DFT results

[r2SCAN+rVV10] monoclinic NaLiSnAs2 [C2/m]: electron density of states mass = 0.10 m_e, effective density of conduction states at 300 K = 8e+17 per cm³, distance to the next conduction band = 1.40 eV, hole mass = 0.58 m_e, hole density of states mass = 2.6 m_e, effective density of valence states at 300 K = 1e+20 per cm³
[r²SCAN] orthorhombic RbV2O4(IO3)3 [Ima2]: field gradient Vzz (Rb) = 3.68 ×10²¹ V/m², field gradient's asymmetry (Rb) = 0.01, quadrupole coupling size (Rb) = 11.9 MHz, highest NQR line (Rb) = 5.94 MHz, field gradient Vzz (V) = 6.94 ×10²¹ V/m², field gradient's asymmetry (V) = 0.89